Simulation summary

DFT (LDA) predicts that a (10-10) film of Ca2YGa6 (about 13 Å thick ({11-20} on the underlying hexagonal axes)) has a work function φ of 4.25 eV.

rev-vdW-DF2 gives Ti2TaMoS8 [Imm2] a ΔEf of -1.21 eV per atom.

DFT-PBEsol predicts that the (101) surface of B2 Co1 Fe2 [#127] (slab thickness = 3.8 Å) has a work function φ of 4.71 eV.

DFT-r2SCAN gives Pd substituting for Cu in As1 Cu1 Zr4 [#124] (1 out of 4) a near-Fermi-level density of states (DOS, window half-width ≈ 0.4 eV) of 0.810 states/eV per atom.

DFT-PBEsol gives the (010) surface of AgAlS2 (silver aluminum disulfide) [#33] (slab thickness = 15.7 Å) an ionization energy of 6.12 eV.

DFT-r2SCAN predicts that Al3 Cu1 Ga4 La2 [#21] has a near-Fermi-level density of states (DOS, window half-width ≈ 0.4 eV) of 0.277 states/eV per atom.

DFT-r2SCAN gives the (110) surface of Au3 Ga1 Mg4 [#123] (slab thickness = 6.9 Å) a mean nearest-neighbor separation of 2.782 Å, a slab thickness between the outermost nuclei of 4.974 Å and a shortest interatomic distance of 2.726 Å.

vdW-DF2 predicts that a neutral missing Cu atom (next to 4 Al, 4 Cu and 4 Nb) in Al3 Cu3 Nb1 Ta1 [#99] (32-atom simulation cell) has a near-Fermi-level density of states (DOS, window half-width ≈ 0.4 eV) of 0.608 states/eV per atom.